Task: estimate the DFT (r2SCAN) result for IrSbSe (P21/c).
Answer: mean Bader basin volume (Ir) 20.3 Å³, mean Bader basin volume (Sb) 20.9 Å³ and mean Bader basin volume (Se) 21.4 Å³

Task: estimate the DFT (r2SCAN) result for Rb5FrF6 (C2/m).
Answer: mean Bader basin volume (Fr) 38.7 Å³, mean Bader basin volume (Rb) 26.6 Å³ and mean Bader basin volume (F) 18.4 Å³